First-principles data

Crystal, System, Theory, Remark, Activation energy from the adsorbed reactant [eV], Apparent activation energy relative to the gas-phase reactant [eV], "ΔE_a,app (covered − clean), with gas-phase reference states [eV]"
reaction Ru(CH3)Cp(CO)2* → RuCp(CO)2* + CH3* on Ru(0001) precovered with 7.5 CO per nm², surface cell area 1.59 nm², r2SCAN+rVV10//rev-vdW-DF2, the same calculation in rev-vdW-DF2 missed its lab check on clean surfaces' barriers, 0.47, -2.50, 0.40